Computed values

Formula  Symmetry  Case  observed  Theory  Remark  Electron affinity χ [eV]
hexagonal ordered Si0.5Ge0.5(11-20) slab  #187  H-passivated thin film, t = 5.9 Å  -  DFT-r2SCAN  -  3.02
PtS4Se4Sn2Zr  -  neutral antisite Sn on the Se sublattice (next to 1 Pt and 2 Sn) in a sheet, 36-atom simulation cell  -  DFT-PBE  doubtful  5.34
orthorhombic S4SnTi(110) slab  #74  7.6 Å thick film  -  DFT-HSE06  -  5.33
9R-zinc sulfide(11-20) slab  #160  3.7 Å thick film  ZnS (zincblende, F-43m): electron affinity 3.9 eV  DFT (LDA)  -  3.38
rhombohedral sodium niobate(11-20) slab  #161  10.8 Å thick film  -  DFT-PBEsol  -  3.83
trigonal ordered Mg0.5Zn0.5Se(11-20) slab  #156  8.3 Å thick film  -  HSE06@PBE  -  3.45
gallium antimonide (GaSb)  -  (10-10) film, ca. 11 Å thick, outermost antimony exchanged for phosphorus  -  DFT-PBEsol  -  4.56
PtS2Se2Sn  -  sheet  -  DFT (LDA)  -  4.94